Computed values

Crystal  Symmetry  Case  Functional  Remark  E_surf [J m⁻²]
Cd2ZnSeTe2  Cm  (010) surface, 8.8 Å film  DFT-LDA  doubtful: it includes the strain energy of another functional's geometry  0.4
Fr5Br2I3(110) surface  C2/m, monoclinic  t_film = 10.1 Å  PET-MAD-S 1.6+D3(BJ) (machine-learned potential)  -  0.2
Nb2WTiO8(100) surface  Cmmm, orthorhombic  t_film = 10.2 Å  r2SCAN meta-GGA  -  1.0
delafossite ScAgO2(11-20) surface  R-3m, rhombohedral  t_film = 8.0 Å  r2SCAN+D3(BJ)  -  1.4
FePd5(010) surface  Cmmm, orthorhombic  t_film = 5.7 Å  r2SCAN meta-GGA  doubtful: it includes the strain energy of another functional's geometry  1.6
Ru3Ga2Al(100) surface  Cmmm, orthorhombic  t_film = 8.4 Å  DFT (PBEsol)  -  2.2
Sc5Bi(010) surface  Cmmm, orthorhombic  t_film = 7.0 Å  r2SCAN meta-GGA  -  1.5
Sc6In2O(111) surface  Fm-3m, cubic  t_film = 10.3 Å  r2SCAN+D3(BJ)  -  1.5
Pd3Cu(0001) surface  P6_3/mmc, hexagonal  t_film = 11.1 Å  DFT (PBEsol)  -  1.6
CdZn4Se4Te(010) surface  Imm2, orthorhombic  t_film = 8.2 Å  PET-MAD-S 1.6 (machine-learned potential)  -  0.4
YNiZn3(010) surface  P2_1/m, monoclinic  t_film = 8.0 Å  HSE06 hybrid DFT  doubtful: it includes the strain energy of another functional's geometry  1.2
Zr3Zn4In2(110) surface  C2/m, monoclinic  t_film = 7.9 Å  DFT-LDA  doubtful: it includes the strain energy of another functional's geometry  1.8
MnRhCoGa(110) surface  F-43m, cubic  t_film = 4.1 Å  HSE06 hybrid DFT  doubtful: it includes the strain energy of another functional's geometry  1.7
Na2Li2HfO4  C2/m  (001) surface, 6.1 Å film  BEEF-vdW  doubtful: it includes the strain energy of another functional's geometry  0.5
ScHfIr2(110) surface  P4/mmm, tetragonal  t_film = 11.0 Å  optB88-vdW  doubtful: it includes the strain energy of another functional's geometry  2.0
Ti5In2Sn  I4/mmm  (100) surface, 4.1 Å film  HSE06 hybrid DFT  doubtful: it includes the strain energy of another functional's geometry  1.6
Ca2AgGaN(001) surface  P2_1/m, monoclinic  t_film = 22.1 Å  PET-MAD-S 1.6 (machine-learned potential)  -  0.6
CaZnO2  P3121  (10-10) surface, 6.3 Å film  HSE06 hybrid DFT  -  1.0
RhCu3Al6(11-20) surface  P3m1, trigonal  t_film = 8.3 Å  HSE06 hybrid DFT  doubtful: it includes the strain energy of another functional's geometry  1.4
rutile vanadium dioxide(110) surface  P4_2/mnm, tetragonal  t_film = 6.4 Å  r2SCAN meta-GGA  -  0.3
CoRhF6  R-3  (11-20) surface, 5.0 Å film  DFT (PBEsol)  -  0.8
Pb5SSe4  I4/m  (110) surface, 13.6 Å film  DFT-LDA  doubtful: it includes the strain energy of another functional's geometry  0.4
Pd4Au3Sn(100) surface  I4/mmm, tetragonal  t_film = 10.4 Å  HSE06 hybrid DFT  doubtful: it includes the strain energy of another functional's geometry  1.1
Nb2MoGa2  P4/mbm  (101) surface, 10.9 Å film  HSE06 hybrid DFT  doubtful: it includes the strain energy of another functional's geometry  2.5
Pb4SnS5  I4/m  (110) surface, 19.7 Å film  HISS  doubtful: it includes the strain energy of another functional's geometry  0.2
Ti3Mo2Pt  P4/mmm  (110) surface, 8.9 Å film  r2SCAN+SOC  doubtful: it includes the strain energy of another functional's geometry  2.2
CeRuSn(001) surface  C2/m, monoclinic  t_film = 14.4 Å  r2SCAN meta-GGA  -  1.2
ZrCoSi(001) surface  Pnma, orthorhombic  t_film = 17.6 Å  PET-OMat-S (machine-learned potential)  -  2.3
Ta3Nb4(110) surface  I4/mmm, tetragonal  t_film = 11.6 Å  BEEF-vdW  doubtful: it includes the strain energy of another functional's geometry  2.4
Ti2CSb(11-20) surface  R-3m, rhombohedral  t_film = 9.6 Å  DFT (PBEsol)  -  1.9
Li3NdBi2(10-10) surface  P-3m1, trigonal  t_film = 8.1 Å  PBEsol+SOC  -  0.9
HfZr3N2(010) surface  Amm2, orthorhombic  t_film = 11.4 Å  DFT (PBEsol)  -  2.3